Calculated properties

Calculations on In4PTe3 [Pm-3m] with r²SCAN yield a density of states within about 0.4 eV of the Fermi energy of 0.317 states/eV per atom.